layered hexagonal MoMgN2, under biaxial strain of +2% in the (0001) plane, other dimensions fixed | HSE06@PBE | computed E_gap: 1.0 eV
InTi2C MAX phase, at 10 GPa | DFT (r2SCAN) | computed E_gap: 0.0 eV [measured: InTi2C (P63/mmc) at ambient pressure: band gap 0 eV (a metal, no gap)]